Within HSE06-D3(BJ)//r2SCAN+rVV10, the etch step (*O)SiF3 + NF3(g) → *ONF2 + SiF4(g) (NF3 breaking the last Si-O back bond; once the site has reacted with 2 HF) on a-SiO2 with 4.1 F atoms/nm² (at the Si that starts bonded to F at 1.56, F at 1.57, F at 1.57 and O at 1.60 Å, whose 1.60 Å bond breaks, 1.45 nm² cell) (remark: one edge is a state of the slab's back; one patch of a glass that a learned potential made; one site of one small amorphous model; the surface is metastable, as it has a lower form) is found to have a calculated band gap of the thin slab before the reaction step, including surface states of 7.71 eV, a position of the slab's highest filled level prior to reaction, with the vacuum level set to zero of -9.67 eV, a vacuum-aligned LUMO level of the starting slab of -1.96 eV, a calculated HOMO–LUMO gap of the thin slab after the step (including surface states, any gaseous product removed) of 7.52 eV, a top of the slab's occupied states relative to vacuum at the end of the step, with any evolved gas removed of -9.78 eV and a lowest unoccupied orbital energy ε_LUMO of the slab relative to E_vac (post-step, any volatile product removed) of -2.26 eV.
Within HSE06-D3(BJ)//r2SCAN+rVV10, the reaction Al-N-H* + Si2Cl6 → Al-N-Si(SiCl3)Cl2* + HCl (next cycle's ligand exchange; following N-H* + AlMe3 → N-AlMe2* + CH4 and then N-AlMe2* + NH3 → N-AlMe(NH2)* + CH4 and then N-AlMe(NH2)* + NH3 → N-Al(NH2)2* + CH4; the grafted Al is bonded to one N and two NH2 of the surface; SiCl3 = trichlorosilyl) on β-Si3N4(0001) with 6.0 NH2 and 6.0 NH per nm² (1.50 nm² cell) is found to have a calculated thin-slab band gap including surface states before the reaction of 4.17 eV, an ε_HOMO of the starting slab relative to the vacuum level of -5.02 eV, an E_LUMO − E_vac of the slab before reaction of -0.85 eV, a calculated HOMO–LUMO gap of the thin slab after reaction (including surface states, any gaseous by-product removed) of 4.49 eV, a top of the slab's occupied states referenced to vacuum after the step once any gaseous product has left of -5.85 eV and a lowest unoccupied eigenvalue of the final-state slab (E_vac = 0, any gas-phase product removed) of -1.36 eV.
Within r2SCAN+rVV10, the reaction AlCl3 → AlCl2* + Cl* (dissociative adsorption) on Si(100)-p(2×2) buckled-dimer surface, adsorbate-free (1.18 nm² cell) (remark: its k-points omit Γ, so the gap may be too wide) is found to have a calculated thin-slab band gap including surface states before the reaction of 0.44 eV and a calculated E_gap (thin slab, incl. surface states, products adsorbed) of 0.36 eV.
Within HSE06-D3(BJ)//r2SCAN+rVV10, the reaction CH2CH(CH3)2* → H* + CH2C(CH3)2(g) (β-hydride elimination; the group's β H atom goes to a surface Ge atom that is two bonds from its site) at the two atoms of one dimer (Ge-CH2CH(CH3)2 and Ge-H) on otherwise bare Si(001) 2×1 surface whose outermost layer is Ge (2.36 nm² cell) (remark: its k-points omit Γ, so the gap may be too wide) is found to have a calculated thin-slab band gap including surface states before the reaction of 1.29 eV, an ε_HOMO of the starting slab relative to the vacuum level of -5.34 eV, an E_LUMO − E_vac of the slab before reaction of -4.05 eV and a calculated transition-state bandgap of the thin slab with surface states included of 1.15 eV.
The etch step (*NH)(*O)Si(OH)2 + H2O(g) → (*NH)Si(OH)3 + *OH (H2O breaking the Si-O back bond, with a neighbouring group of the surface as the proton's relay; once the site has reacted with 1 H2O) on a-Si2N2O (1.7 NH2 nm⁻², 3.4 OH nm⁻², 3.4 NH nm⁻²) (at the Si that starts bonded to O at 1.62, O at 1.63, O at 1.66 and N at 1.71 Å, whose 1.66 Å bond breaks, 1.18 nm² cell) was studied in r2SCAN+rVV10 (remark: one patch of a glass that a learned potential made; one site of one small amorphous model; the surface is metastable, as it has a lower form), where its calculated band gap of the thin slab before the reaction step, including surface states equals 4.40 eV.
The etch step CHF3(g) → CF2 (near the surface, with no covalent bond to it) + F (on 1 Al) + H (on 1 O) (CHF3 breaking its C-F bond) on unterminated a-Al2O3 slab (1.11 nm² cell) was studied in HSE06-D3(BJ)//r2SCAN+rVV10 (remark: one patch of a glass that a learned potential made), where its calculated band gap of the thin slab before the reaction step, including surface states equals 5.36 eV, its position of the slab's highest filled level prior to reaction, with the vacuum level set to zero equals -8.05 eV, its vacuum-aligned LUMO level of the starting slab equals -2.69 eV and its calculated electronic gap of the thin slab model with surface-bound products, counting surface states equals 5.09 eV.